DFT results

aqueous [BaF(H2O)7]⁺, distorted dodecahedral, singlet by ωB97M-V/SMD//B3LYP-D4 with no outer waters => intrinsic atomic orbital charge on Ba 1.85 e, intrinsic atomic orbital charge on the F ligand -0.87 e, mean intrinsic atomic orbital charge per water ligand 0.00 e, intrinsic atomic orbital charge on the most positive H 0.423 e